Relaxed structures from a DFT study of these cases:
- an O vacancy with added N near the interface of amorphous SiO2 on amorphous InGaZnO4
- an O vacancy near the interface of amorphous SiO2 on amorphous InGaZnO4

They can include metastable forms and reference structures, such as a clean host or a free molecule. Learned potentials proposed many of the starting structures, and made any amorphous part.

A periodic cell (Ga20In20NO149Si35Zn20, charge +4, net moment 1 μB), relaxed in r2SCAN:
245
Lattice="11 0 0 0 11 0 0 0 26.3236" pbc="T T T"
O 9.822 0.525 0.118
O 7.663 9.993 0.136
O 4.752 10.353 0.11
O 6.728 1.848 0.24
Zn 0.491 5.987 0.297
O 1.603 7.594 0.465
O 4.625 3.656 0.592
Ga 6.3 0.135 0.754
O 1.771 2.567 0.764
O 2.125 10.43 0.839
In 5.459 5.857 0.892
O 9.609 5.987 0.919
O 6.749 7.483 1.103
O 10.07 9.101 1.149
Ga 1.009 8.821 1.84
In 8.756 7.58 1.853
Ga 0.364 3.365 1.97
Zn 3.235 3.916 1.985
O 1.365 4.901 1.959
In 2.059 0.934 2.283
O 6.151 10.783 2.517
O 4.451 5.443 2.672
Zn 4.715 9.374 2.719
O 2.822 8.44 2.837
N 9.589 3.795 3.013
O 0.031 7.511 2.99
O 0.442 1.997 3.139
O 6.122 2.84 3.133
O 0.839 10.25 3.159
O 3.17 2.537 3.405
O 3.632 10.917 3.404
Zn 1.166 6.085 3.524
Zn 7.969 2.595 3.635
O 8.287 8.555 3.622
Ga 5.63 4.495 3.804
Zn 3.849 7.025 3.82
Zn 7.569 10.313 3.837
O 9.906 4.592 3.882
In 5.196 1.183 4.05
O 7.071 5.597 4.029
O 8.67 0.884 4.16
Ga 2.337 9.792 4.168
O 5.261 8.272 4.307
In 10.716 0.636 4.672
Zn 6.968 7.473 4.792
In 10.064 8.128 4.771
O 2.511 6.117 4.854
Ga 2.656 2.219 5.194
O 6.341 10.88 5.308
O 1.794 0.598 5.374
O 4.792 4.52 5.45
O 7.279 3.048 5.597
O 2.709 8.995 5.727
O 10.632 9.825 5.736
In 8.02 5.022 5.84
O 4.35 1.869 5.924
O 8.634 7.006 5.858
O 0.266 6.935 6.059
Zn 5.181 9.314 6.061
O 1.883 3.575 6.22
O 10.124 1.831 6.349
Ga 3.18 4.985 6.264
In 7.959 1.168 6.411
Ga 1.932 7.524 6.53
Ga 5.571 3.368 6.749
Zn 10.953 3.537 6.72
O 6.293 7.917 7.043
O 9.554 4.774 7.25
In 2.038 10.462 7.255
O 3.086 6.388 7.419
Ga 10.112 6.611 7.505
O 8.266 10.466 7.54
O 6.676 4.805 7.617
Zn 10.127 9.742 7.624
O 4.285 10.105 7.612
O 6.162 1.76 7.696
Ga 4.538 0.904 7.782
O 4.027 3.878 7.919
Ga 7.603 8.803 7.994
O 1.554 8.579 8.143
O 2.765 1.26 8.175
O 9.302 8.066 8.319
Zn 5.654 6.668 8.423
Zn 10.317 1.523 8.475
Ga 2.429 3.017 8.504
O 0.373 10.947 8.483
O 8.502 2.182 8.552
O 0.56 3.211 8.735
Ga 7.894 3.934 8.773
O 0.441 6.065 8.752
In 2.28 6.962 9.408
Ga 6.81 1.413 9.51
O 4.321 7.64 9.538
Ga 10.777 4.651 9.695
O 6.884 9.104 9.685
O 5.01 0.692 9.769
Zn 4.811 4.123 9.877
O 8.939 4.943 9.907
In 4.792 9.59 9.874
O 6.573 3.253 10.028
Zn 0.891 9.643 10.035
O 3.12 3.014 10.282
O 6.25 6.076 10.386
O 3.468 5.539 10.578
O 2.824 10.094 10.78
O 10.264 10.393 10.834
O 7.607 0.702 10.997
In 3.058 1.097 10.994
O 1.357 7.998 11.084
In 8.354 9.621 11.068
Ga 7.917 5.896 11.197
O 0.523 4.974 11.342
Ga 4.75 6.732 11.323
O 9.76 2.557 11.416
Zn 2.351 4.269 11.562
O 8.914 7.354 11.686
Ga 10.532 0.918 11.859
In 7.762 2.632 11.941
O 1.233 1.622 11.973
O 4.778 8.507 12.056
In 0.136 6.92 12.375
O 5.689 2.611 12.56
Zn 10.558 3.866 12.647
O 7.612 4.672 12.55
In 2.681 8.936 12.774
O 7.57 9.477 12.999
O 3.57 1.111 13.068
O 4.547 5.739 13.062
O 9.888 0.071 13.424
O 2.177 6.87 13.397
O 2.441 4.167 13.481
Si 5.049 1.472 13.578
O 10.192 5.531 13.647
Zn 8.517 7.865 13.64
Ga 5.746 9.14 13.601
O 5.902 0.133 13.722
O 10.412 8.417 13.688
O 1.352 10.218 13.752
In 6.008 4.41 13.889
Si 3.096 5.623 13.914
Zn 7.893 0.175 13.982
In 1.821 2.003 14.002
O 8.181 2.117 14.069
O 10.818 2.698 14.159
Si 10.822 9.913 14.154
O 6.587 7.65 14.425
O 4.055 9.185 14.533
O 5.089 2.632 14.739
Si 9.441 2.579 15.025
Si 9.774 5.486 15.215
O 8.663 6.681 15.444
O 3.474 5.64 15.481
O 9.09 4.066 15.563
O 6.412 5.251 15.635
Si 7.011 6.717 15.7
O 10.354 10.044 15.713
O 2.249 1.98 15.931
O 0.083 5.721 16.104
Si 4.024 9.638 16.12
O 9.705 1.562 16.24
O 5.351 10.553 16.283
O 7.869 10.783 16.394
O 2.714 10.463 16.544
Si 9.483 0.015 16.665
O 4.392 3.682 17.006
Si 3.61 5.089 17.012
Si 2.461 0.966 17.147
O 6.659 7.406 17.105
O 4.211 8.4 17.119
Si 6.488 0.152 17.242
O 6.268 1.752 17.37
O 2.107 4.933 17.606
Si 0.604 5.531 17.617
Si 5.255 7.467 17.929
O 3.758 1.385 18.045
Si 4.932 2.496 17.951
O 4.487 6.05 17.985
O 1.191 0.958 18.137
O 9.857 10.77 18.2
O 0.6 7.007 18.279
O 10.584 4.571 18.434
O 6.479 10.493 18.716
Si 10.876 0.74 19.028
O 10.037 2.103 19.253
O 5.316 3.109 19.4
O 5.711 8.063 19.376
O 2.599 8.149 19.608
Si 10.296 3.618 19.705
Si 1.154 7.419 19.725
Si 5.871 9.6 19.921
O 0.27 0.09 20.442
O 3.051 4.011 20.4
O 4.357 9.983 20.37
O 0.152 8.446 20.473
Si 4.63 3.862 20.636
O 9.031 4.158 20.602
O 1.339 6.086 20.62
O 0.575 3.582 20.682
O 5.187 5.37 20.86
Si 3.307 8.868 20.882
Si 1.728 4.603 21.088
Si 0.588 9.774 21.304
O 6.75 9.815 21.263
O 2.153 9.639 21.713
O 3.975 7.68 21.785
O 4.875 3.006 21.991
Si 4.946 6.423 22.057
Si 8.744 3.993 22.174
O 6.415 6.992 22.376
O 7.479 3.049 22.485
O 1.904 4.675 22.705
O 8.842 8.052 22.722
O 10.772 9.865 22.686
Si 6.715 10.387 22.791
O 6.048 0.858 22.907
Si 6.04 2.458 22.94
O 10.076 3.432 22.906
O 8.48 5.417 22.973
Si 7.805 6.899 23.124
O 8.283 10.605 23.23
O 4.35 5.572 23.345
Si 9.402 9.44 23.36
O 5.995 9.395 23.829
Si 2.89 5.102 23.893
Si 10.588 3.554 24.421
O 5.731 2.966 24.466
O 0.708 2.424 24.694
O 2.345 6.428 24.693
O 7.553 6.949 24.752
O 2.888 3.81 24.919
O 9.673 9.213 24.946
O 10.897 5.05 24.992
O 2.885 9.177 25.048
O 2.976 1.05 25.29
O 9.215 3.301 25.321
Si 2.137 2.456 25.445
In 8.66 5.343 25.54
Si 2.807 7.654 25.647
In 6.224 8.466 25.586
Zn 8.552 1.69 25.869
Si 3.178 10.533 25.917
Si 5.908 3.216 26.041
O 4.349 7.318 26.149
O 6.86 4.537 26.316
Si 9.361 10.009 26.316

A periodic cell (Ga20In20NO149Si35Zn20, charge +4, net moment 1 μB), relaxed in r2SCAN:
245
Lattice="11 0 0 0 11 0 0 0 26.3236" pbc="T T T"
Zn 0.86 5.846 0.017
Si 9.34 9.919 0.055
O 7.65 9.921 0.18
O 9.835 0.409 0.313
O 6.785 1.828 0.351
O 1.591 7.648 0.445
O 4.694 3.694 0.575
O 2.195 2.534 0.673
O 2.222 10.474 0.74
Ga 6.286 0.096 0.764
In 5.388 5.752 0.89
O 9.402 5.804 1.136
O 6.679 7.389 1.078
O 9.983 8.918 1.185
O 1.113 4.963 1.731
Ga 0.898 8.667 1.94
Zn 2.843 3.967 1.97
In 8.563 7.525 1.951
In 1.954 1.015 2.081
Ga 10.387 4.726 2.252
O 6.018 10.718 2.516
N 9.613 2.867 2.555
O 10.484 2.011 2.682
O 4.269 5.371 2.656
Zn 4.54 9.393 2.781
O 2.626 8.541 2.897
O 0.712 10.455 3.077
O 5.951 2.794 3.189
O 10.945 7.514 3.159
O 3.486 0.038 3.366
O 2.444 2.631 3.424
Zn 7.806 2.424 3.6
Zn 3.606 6.985 3.708
O 8.089 8.46 3.727
Ga 5.527 4.506 3.79
O 7.011 5.584 3.933
Zn 7.316 10.175 3.942
In 5.108 1.119 4.115
O 10.157 4.872 4.073
O 8.451 0.714 4.234
Ga 2.18 9.973 4.189
Zn 0.705 6.018 4.29
O 5.076 8.174 4.282
In 10.538 0.561 4.634
O 2.451 6.109 4.946
In 9.87 8.195 4.851
Zn 6.77 7.327 4.957
Ga 2.471 2.256 5.226
O 1.601 0.624 5.397
In 8.456 4.886 5.387
O 6.103 10.776 5.359
O 4.737 4.547 5.456
O 7.277 3.133 5.562
O 2.578 9.103 5.73
O 10.51 9.854 5.816
O 4.179 1.87 5.867
O 8.595 6.903 5.919
O 9.985 2.04 5.966
Zn 4.944 9.239 6.029
O 0.21 7.017 6.092
Ga 3.156 5.017 6.342
In 8 1.28 6.442
O 1.843 3.586 6.408
Ga 1.88 7.623 6.592
Ga 5.641 3.543 6.764
Zn 10.872 3.401 6.887
O 6.221 7.927 6.968
O 9.464 4.755 7.303
In 1.904 10.563 7.306
O 3.018 6.463 7.457
Ga 9.971 6.637 7.495
Ga 4.501 0.938 7.646
O 6.112 1.848 7.595
O 4.196 10.128 7.612
O 8.12 10.546 7.559
O 6.614 4.9 7.695
Zn 9.999 9.918 7.726
O 4.021 3.945 7.922
Ga 7.504 8.845 7.934
O 2.746 1.29 8.188
O 1.519 8.681 8.21
O 9.22 8.153 8.274
Zn 5.694 6.612 8.407
O 8.521 2.221 8.48
Ga 2.413 3.057 8.468
O 0.245 0.107 8.567
Ga 7.958 4.021 8.651
O 0.379 6.187 8.734
O 0.532 3.238 8.825
Zn 10.225 1.613 9.293
Ga 6.777 1.449 9.408
In 2.295 6.992 9.43
O 4.365 7.625 9.509
O 5.01 0.715 9.685
Ga 10.8 4.757 9.667
O 6.84 9.065 9.654
Zn 4.852 4.134 9.848
In 4.757 9.608 9.767
O 8.966 4.891 9.946
O 6.618 3.26 9.988
Zn 0.889 9.638 10.042
O 3.135 3.031 10.258
O 6.285 6.062 10.442
O 3.483 5.561 10.58
O 2.834 10.097 10.754
O 7.621 0.679 10.853
In 3.107 1.105 10.945
O 10.276 10.348 10.907
In 8.327 9.599 11.011
O 1.378 7.991 11.11
Ga 7.951 5.857 11.217
O 9.839 2.349 11.275
O 0.556 4.965 11.325
Ga 4.783 6.736 11.315
Zn 2.395 4.276 11.548
O 8.957 7.317 11.686
In 7.8 2.566 11.842
Ga 10.635 0.792 12.036
O 1.292 1.572 11.993
O 4.782 8.491 12.052
In 0.179 6.887 12.406
O 5.734 2.568 12.52
Zn 10.582 3.799 12.54
O 7.711 4.577 12.537
In 2.72 8.916 12.759
O 3.612 1.086 13.042
O 7.589 9.452 12.955
O 4.599 5.704 13.059
O 2.227 6.84 13.395
Si 5.094 1.437 13.547
O 2.487 4.146 13.47
O 9.909 10.969 13.536
O 10.253 5.446 13.62
Zn 8.538 7.846 13.612
Ga 5.772 9.104 13.574
O 5.938 0.097 13.705
In 6.073 4.358 13.844
O 10.438 8.325 13.77
O 1.367 10.141 13.758
Si 3.154 5.602 13.912
Zn 7.908 0.112 14.031
In 1.911 2.046 14.001
O 8.23 2.059 13.985
O 10.834 2.611 14.029
Si 10.868 9.811 14.241
O 6.637 7.626 14.407
O 4.096 9.166 14.523
O 5.136 2.596 14.709
Si 9.484 2.517 14.95
Si 9.817 5.423 15.184
O 8.697 6.606 15.411
O 9.148 3.992 15.518
O 3.507 5.611 15.483
O 6.437 5.208 15.595
Si 7.05 6.667 15.671
O 10.432 9.959 15.805
O 2.222 1.966 15.95
O 0.115 5.672 16.087
Si 4.073 9.624 16.105
O 9.783 1.509 16.166
O 5.398 10.544 16.265
O 7.919 10.781 16.349
O 2.762 10.451 16.523
Si 9.536 10.99 16.668
O 4.428 3.66 17.016
Si 3.644 5.066 17.015
Si 2.485 0.94 17.149
O 6.705 7.353 17.078
O 4.27 8.384 17.098
Si 6.538 0.14 17.221
O 6.304 1.735 17.371
O 2.138 4.914 17.607
Si 0.64 5.532 17.605
Si 5.305 7.441 17.908
O 3.788 1.365 18.036
Si 4.965 2.473 17.961
O 4.521 6.034 17.979
O 1.228 0.887 18.156
O 0.661 7.029 18.222
O 9.847 10.804 18.223
O 10.613 4.609 18.455
O 6.569 10.459 18.68
Si 10.902 0.738 19.048
O 10.109 2.13 19.246
O 5.771 8.041 19.347
O 5.352 3.071 19.418
O 2.661 8.189 19.549
Si 10.342 3.642 19.72
Si 1.226 7.443 19.666
Si 5.947 9.579 19.887
O 4.436 9.999 20.314
O 3.1 3.969 20.424
O 0.221 8.448 20.442
O 0.262 0.09 20.473
O 1.443 6.099 20.535
O 9.073 4.151 20.625
O 0.615 3.623 20.702
Si 4.681 3.836 20.66
Si 3.374 8.897 20.827
O 5.221 5.354 20.858
Si 1.79 4.631 21.069
O 6.826 9.768 21.227
Si 0.641 9.765 21.302
O 4.058 7.709 21.72
O 2.22 9.663 21.663
O 4.936 3.007 22.032
Si 5.02 6.453 22.02
Si 8.788 3.955 22.195
O 6.504 6.974 22.34
O 7.531 2.999 22.478
O 1.953 4.782 22.681
O 10.862 9.801 22.709
O 8.936 8.004 22.752
Si 6.79 10.338 22.757
O 6.098 0.8 22.851
Si 6.104 2.398 22.95
O 10.116 3.379 22.93
O 8.509 5.371 23.005
Si 7.868 6.875 23.139
O 8.359 10.569 23.181
O 4.407 5.672 23.348
Si 9.472 9.412 23.374
O 6.094 9.324 23.786
Si 2.977 5.113 23.863
Si 10.617 3.514 24.447
O 5.832 2.853 24.497
O 0.812 2.487 24.749
O 3.045 3.776 24.789
O 2.365 6.349 24.802
O 7.606 6.936 24.767
O 10.808 5.081 24.942
O 3.048 0.99 25.046
O 2.928 9.148 24.965
O 9.709 9.226 24.971
Si 2.316 2.429 25.374
O 9.267 3.239 25.359
In 8.678 5.301 25.535
In 6.2 8.436 25.582
Si 2.824 7.686 25.667
Si 3.232 10.539 25.798
Zn 8.669 1.695 26.115
Si 5.978 3.182 26.063
O 4.341 7.319 26.182
O 6.93 4.502 26.314
O 4.819 10.332 26.283

A periodic cell (Ga20In20NO149Si35Zn20, charge +2, net moment 1 μB), relaxed in r2SCAN:
245
Lattice="11 0 0 0 11 0 0 0 26.3236" pbc="T T T"
O 6.975 4.509 0.025
Si 9.339 9.965 0.052
Zn 0.759 5.869 0.169
O 7.657 9.956 0.186
O 9.887 0.422 0.327
Zn 8.876 1.948 0.416
O 6.839 1.873 0.459
O 1.593 7.638 0.473
O 4.727 3.719 0.572
O 2.206 2.571 0.68
Ga 6.309 0.135 0.763
O 2.211 10.508 0.759
In 5.434 5.763 0.928
O 9.523 5.775 1.124
O 6.776 7.361 1.077
O 9.994 8.926 1.144
O 1.1 4.961 1.87
Ga 0.892 8.725 1.934
Zn 2.858 3.985 2
In 8.674 7.488 1.985
In 1.839 1.068 2.089
Ga 10.349 4.519 2.267
N 9.566 2.733 2.357
O 6.011 10.727 2.506
O 10.574 1.937 2.744
O 4.283 5.373 2.665
Zn 4.52 9.418 2.779
O 2.619 8.544 2.893
O 10.905 7.566 3.135
O 0.698 10.428 3.062
O 5.968 2.8 3.19
O 3.457 0.056 3.334
O 2.506 2.637 3.426
Zn 7.849 2.399 3.463
Zn 3.6 6.987 3.702
O 8.096 8.47 3.717
Ga 5.546 4.5 3.805
O 7.015 5.598 3.905
Zn 7.274 10.161 3.96
In 5.083 1.135 4.085
O 10.138 4.899 4.055
Zn 0.713 6.026 4.143
Ga 2.171 9.995 4.177
O 8.386 0.717 4.269
O 5.071 8.165 4.252
In 10.501 0.616 4.575
O 2.418 6.125 4.925
Zn 6.768 7.331 4.937
In 9.866 8.22 4.866
Ga 2.464 2.264 5.223
O 6.015 10.748 5.327
O 1.582 0.637 5.366
In 8.471 4.888 5.361
O 4.726 4.574 5.454
O 7.248 3.181 5.567
O 2.565 9.112 5.716
O 4.175 1.883 5.848
O 10.508 9.905 5.788
O 9.98 2.084 5.937
O 8.579 6.913 5.912
Zn 4.897 9.223 6.01
O 0.191 7.035 6.079
Ga 3.132 5.026 6.322
In 8.005 1.339 6.418
O 1.833 3.599 6.391
Ga 1.856 7.63 6.571
Ga 5.641 3.573 6.764
Zn 10.868 3.421 6.884
O 6.197 7.93 6.942
O 9.46 4.781 7.304
In 1.869 10.579 7.283
O 2.986 6.468 7.439
Ga 9.961 6.66 7.485
O 8.089 10.563 7.492
Ga 4.491 0.934 7.604
O 6.101 1.851 7.568
O 4.173 10.125 7.601
O 6.608 4.939 7.688
Zn 9.969 9.969 7.69
O 4.013 3.958 7.916
Ga 7.485 8.863 7.883
O 2.736 1.302 8.129
O 9.209 8.191 8.246
O 1.516 8.697 8.202
O 8.536 2.248 8.431
Zn 5.707 6.619 8.419
Ga 2.416 3.056 8.471
O 0.22 0.129 8.557
Ga 7.959 4.042 8.628
O 0.359 6.215 8.742
O 0.535 3.257 8.818
Zn 10.201 1.631 9.307
Ga 6.762 1.458 9.367
In 2.296 6.994 9.42
O 4.362 7.614 9.5
O 6.83 9.054 9.61
O 5.004 0.711 9.654
Ga 10.79 4.771 9.661
In 4.743 9.604 9.736
O 6.632 3.275 9.918
Zn 4.857 4.118 9.86
O 8.961 4.877 9.955
Zn 0.911 9.649 10.028
O 3.14 3.019 10.252
O 6.284 6.06 10.458
O 3.477 5.556 10.581
O 7.69 0.665 10.733
O 2.84 10.113 10.749
In 8.346 9.601 10.933
O 10.312 10.327 10.925
In 3.186 1.115 11.011
O 1.383 7.987 11.104
O 9.833 2.329 11.28
O 0.554 4.955 11.32
Ga 7.935 5.805 11.257
Ga 4.782 6.711 11.342
Zn 2.39 4.262 11.542
O 8.972 7.265 11.679
In 7.757 2.538 11.809
Ga 10.667 0.788 12.042
O 1.318 1.58 12.006
O 4.773 8.481 12.039
O 5.722 2.43 12.333
In 0.172 6.877 12.396
Zn 10.58 3.775 12.532
O 7.664 4.53 12.564
In 2.722 8.914 12.745
O 7.599 9.453 12.864
O 3.622 1.052 13.087
O 4.601 5.679 13.072
O 2.226 6.838 13.391
Si 5.131 1.484 13.547
O 2.479 4.149 13.467
Ga 5.772 9.148 13.534
O 9.915 10.961 13.534
O 10.259 5.425 13.619
Zn 8.522 7.854 13.566
O 5.95 0.086 13.68
O 10.423 8.309 13.769
O 1.36 10.11 13.756
Zn 7.904 0.112 13.948
In 5.996 4.17 13.885
Si 3.155 5.601 13.91
O 8.245 2.043 13.969
In 1.968 2.061 14.028
O 10.851 2.597 14.027
Si 10.861 9.794 14.236
O 6.648 7.686 14.383
O 4.096 9.174 14.508
O 5.113 2.503 14.775
Si 9.495 2.499 14.935
Si 9.789 5.408 15.17
O 8.668 6.588 15.385
O 9.139 3.97 15.512
O 6.384 5.233 15.533
O 3.463 5.614 15.493
Si 7.016 6.671 15.616
O 10.426 9.945 15.802
O 2.072 2.006 16.007
O 0.068 5.667 16.105
Si 4.074 9.662 16.075
O 9.789 1.502 16.166
O 5.404 10.564 16.264
O 7.921 10.781 16.37
O 2.761 10.5 16.469
Si 9.534 10.985 16.662
Si 3.618 5.087 17.027
O 6.672 7.362 17.03
Si 2.469 0.963 17.147
O 4.412 3.705 17.087
O 4.246 8.433 17.092
Si 6.54 0.163 17.216
O 6.322 1.754 17.403
O 2.111 4.931 17.625
Si 0.608 5.526 17.613
Si 5.286 7.472 17.871
O 3.791 1.375 18.009
Si 4.968 2.485 17.96
O 4.476 6.086 17.977
O 1.268 0.835 18.222
O 0.62 7.024 18.236
O 9.861 10.794 18.218
O 10.601 4.598 18.486
O 6.564 10.478 18.68
Si 10.912 0.711 19.061
O 10.134 2.112 19.262
O 5.769 8.053 19.315
O 5.348 3.029 19.45
O 2.646 8.178 19.54
Si 10.351 3.622 19.746
Si 1.217 7.424 19.669
Si 5.933 9.585 19.867
O 4.417 9.997 20.286
O 0.231 0.058 20.496
O 3.108 3.937 20.472
O 1.459 6.078 20.523
O 0.219 8.418 20.465
O 0.622 3.613 20.733
Si 4.694 3.805 20.689
O 9.085 4.114 20.661
Si 3.375 8.883 20.809
O 5.227 5.333 20.86
Si 1.8 4.622 21.093
O 6.789 9.749 21.223
Si 0.643 9.739 21.317
O 4.078 7.7 21.695
O 2.227 9.644 21.658
Si 5.031 6.44 22.017
O 4.961 3.003 22.076
Si 8.804 3.93 22.236
O 6.519 6.953 22.333
O 7.546 2.976 22.509
O 1.954 4.814 22.698
O 10.889 9.765 22.734
O 8.947 7.988 22.756
Si 6.799 10.323 22.752
O 6.095 0.779 22.863
Si 6.124 2.376 22.995
O 10.125 3.37 22.986
O 8.522 5.359 23.017
Si 7.876 6.863 23.148
O 8.381 10.562 23.093
O 4.414 5.673 23.345
Si 9.472 9.409 23.365
O 6.15 9.3 23.803
Si 2.983 5.126 23.884
O 5.869 2.812 24.547
Si 10.617 3.481 24.514
O 0.828 2.462 24.77
O 3.065 3.768 24.774
O 2.401 6.356 24.826
O 7.617 6.919 24.772
O 10.855 5.05 24.995
O 2.937 9.147 25.015
O 9.674 9.258 24.962
O 3.065 0.996 25.064
Si 2.336 2.436 25.387
O 9.268 3.207 25.416
In 8.712 5.297 25.552
In 6.248 8.445 25.625
Si 2.84 7.676 25.708
Si 3.239 10.549 25.833
Si 6.03 3.183 26.106
O 4.365 7.337 26.238
O 4.835 10.358 26.29

A periodic cell (Ga20In20NO149Si35Zn20, charge +3, net moment 2 μB), relaxed in r2SCAN:
245
Lattice="11 0 0 0 11 0 0 0 26.3236" pbc="T T T"
O 6.966 4.495 0.006
Si 9.365 9.976 0.049
O 4.79 10.309 0.109
Zn 0.758 5.834 0.23
O 7.676 9.948 0.183
O 9.899 0.422 0.41
Zn 8.869 1.934 0.446
O 6.835 1.856 0.45
O 1.629 7.576 0.479
O 4.727 3.695 0.597
O 2.17 2.549 0.697
Ga 6.324 0.117 0.774
O 2.125 10.444 0.776
In 5.452 5.75 0.926
O 6.781 7.36 1.093
O 10.033 8.902 1.1
O 9.528 5.724 1.153
In 8.704 7.493 1.94
Ga 0.95 8.751 1.882
Zn 2.908 3.941 1.979
O 1.107 4.94 1.967
In 1.803 1.046 2.106
Ga 10.332 4.47 2.309
N 9.584 2.682 2.421
O 6.084 10.736 2.537
O 4.294 5.373 2.661
Zn 4.564 9.419 2.708
O 10.601 1.919 2.852
O 2.686 8.531 2.857
O 10.973 7.538 3.076
O 0.722 10.398 3.089
O 5.994 2.777 3.194
O 3.494 0.036 3.313
O 2.554 2.608 3.413
Zn 7.866 2.383 3.513
Zn 3.67 7.008 3.709
O 8.166 8.472 3.684
Ga 5.553 4.48 3.777
O 7.017 5.585 3.875
Zn 0.832 5.967 3.945
Zn 7.36 10.164 3.956
In 5.107 1.108 4.081
O 10.186 4.832 4.118
O 5.134 8.21 4.246
Ga 2.22 9.951 4.154
O 8.471 0.723 4.335
In 10.548 0.567 4.696
In 9.937 8.12 4.821
O 2.451 6.15 4.915
Zn 6.811 7.356 4.894
Ga 2.51 2.233 5.203
In 8.434 4.909 5.345
O 1.637 0.607 5.363
O 4.747 4.54 5.43
O 6.133 10.798 5.367
O 7.295 3.13 5.572
O 2.63 9.06 5.686
O 10.607 9.784 5.768
O 4.21 1.864 5.858
O 8.562 6.921 5.883
Zn 4.968 9.243 6.016
O 0.202 6.941 6.085
O 10.08 1.864 6.314
O 1.841 3.597 6.316
Ga 3.162 5.008 6.295
In 7.893 1.221 6.425
Ga 1.885 7.554 6.501
Ga 5.641 3.528 6.741
Zn 10.9 3.577 6.678
O 6.206 7.933 6.97
O 9.436 4.742 7.258
In 1.962 10.487 7.253
O 3.045 6.439 7.422
Ga 9.996 6.59 7.503
O 8.211 10.477 7.49
O 6.091 1.842 7.617
O 4.198 10.137 7.6
Ga 4.479 0.953 7.659
O 6.573 4.898 7.69
Zn 10.064 9.747 7.657
O 3.99 3.916 7.883
Ga 7.514 8.825 7.92
O 2.713 1.283 8.149
O 1.509 8.605 8.142
O 9.205 8.075 8.293
Zn 10.274 1.569 8.45
Ga 2.377 3.051 8.438
Zn 5.647 6.625 8.383
O 8.443 2.211 8.494
O 0.303 10.974 8.479
Ga 7.922 4.022 8.638
O 0.505 3.222 8.731
O 0.373 6.092 8.742
In 2.258 6.972 9.385
Ga 6.755 1.478 9.459
O 4.321 7.647 9.501
O 6.829 9.13 9.623
O 4.983 0.73 9.695
Ga 10.759 4.662 9.695
Zn 4.804 4.146 9.809
In 4.738 9.621 9.771
O 8.924 4.931 9.905
O 6.571 3.296 9.992
Zn 0.879 9.646 10.018
O 3.088 3.044 10.225
O 6.261 6.126 10.41
O 3.466 5.562 10.557
O 2.803 10.114 10.733
O 10.248 10.372 10.832
O 7.588 0.732 10.927
In 3.054 1.123 10.922
In 8.312 9.645 10.98
O 1.363 8.004 11.08
Ga 7.92 5.905 11.184
O 0.525 4.984 11.332
Ga 4.747 6.761 11.293
O 9.775 2.552 11.397
Zn 2.36 4.285 11.531
O 8.937 7.354 11.666
Ga 10.533 0.908 11.835
O 1.235 1.605 11.947
In 7.766 2.67 11.858
O 4.752 8.523 12.042
In 0.134 6.923 12.365
O 5.707 2.617 12.527
O 7.636 4.681 12.545
Zn 10.574 3.861 12.635
In 2.684 8.938 12.746
O 7.556 9.494 12.92
O 3.584 1.119 13.005
O 4.545 5.748 13.049
O 9.902 0.073 13.415
O 2.175 6.87 13.399
Si 5.055 1.481 13.538
O 2.443 4.164 13.45
O 10.223 5.524 13.648
Zn 8.519 7.896 13.591
Ga 5.743 9.155 13.563
O 5.904 0.141 13.713
O 10.414 8.419 13.689
O 1.363 10.216 13.74
In 6.011 4.411 13.85
Zn 7.901 0.195 13.881
Si 3.098 5.618 13.898
In 1.837 1.995 13.963
O 8.194 2.121 14.017
Si 10.833 9.915 14.145
O 10.835 2.694 14.15
O 6.622 7.686 14.399
O 4.066 9.197 14.519
O 5.084 2.636 14.704
Si 9.441 2.573 14.991
Si 9.778 5.474 15.207
O 8.676 6.677 15.428
O 9.079 4.056 15.533
O 3.471 5.604 15.469
O 6.405 5.272 15.589
Si 7.026 6.727 15.664
O 10.381 10.055 15.707
O 2.326 1.977 15.883
O 0.073 5.675 16.126
Si 4.041 9.639 16.106
O 9.697 1.566 16.219
O 5.368 10.548 16.288
O 7.89 10.766 16.402
O 2.732 10.463 16.541
Si 9.498 0.019 16.654
O 4.437 3.675 17.027
Si 3.626 5.064 17.001
Si 2.495 0.977 17.119
O 6.666 7.406 17.072
O 4.215 8.389 17.093
Si 6.514 0.14 17.241
O 6.293 1.739 17.384
O 2.125 4.891 17.602
Si 0.624 5.498 17.628
Si 5.263 7.456 17.897
O 3.776 1.385 18.045
Si 4.962 2.485 17.973
O 4.493 6.043 17.965
O 1.202 1.002 18.078
O 9.89 10.783 18.188
O 0.644 6.988 18.261
O 10.624 4.555 18.491
O 6.518 10.476 18.713
Si 10.925 0.736 19.011
O 10.086 2.087 19.299
O 5.727 8.041 19.342
O 5.352 3.07 19.435
O 2.652 8.105 19.602
Si 1.198 7.395 19.709
Si 10.36 3.596 19.765
Si 5.896 9.572 19.899
O 4.38 9.973 20.324
O 0.379 0.059 20.393
O 3.13 4.017 20.449
O 0.202 8.428 20.454
O 1.365 6.056 20.593
O 0.653 3.55 20.726
Si 4.708 3.843 20.686
O 9.114 4.127 20.688
O 5.288 5.349 20.88
Si 3.368 8.837 20.864
Si 1.791 4.6 21.109
O 6.754 9.723 21.254
Si 0.653 9.752 21.285
O 2.211 9.585 21.709
O 4.093 7.677 21.758
O 4.953 3.014 22.059
Si 5.058 6.422 22.064
Si 8.817 3.934 22.257
O 6.53 6.955 22.423
O 7.537 3.007 22.527
O 1.963 4.742 22.715
O 10.837 9.87 22.658
O 6.068 0.795 22.838
O 8.962 8.016 22.769
Si 6.758 10.332 22.771
Si 6.11 2.389 22.987
O 10.13 3.357 23.008
O 8.562 5.368 23.049
O 8.334 10.581 23.112
Si 7.92 6.873 23.182
Si 9.464 9.461 23.346
O 4.43 5.61 23.359
Si 2.995 5.069 23.893
O 6.095 9.347 23.853
O 5.842 2.802 24.546
Si 10.628 3.438 24.536
O 0.827 2.4 24.773
O 3.066 3.716 24.797
O 2.415 6.312 24.814
O 7.694 6.939 24.813
O 9.724 9.34 24.937
O 2.947 9.108 25.041
O 3.068 0.946 25.129
O 10.886 4.995 25.05
Si 2.327 2.391 25.404
O 9.27 3.17 25.431
In 8.73 5.26 25.56
In 6.268 8.421 25.628
Si 2.861 7.62 25.697
Si 3.213 10.495 25.888
Si 6.019 3.164 26.103
O 4.394 7.292 26.211
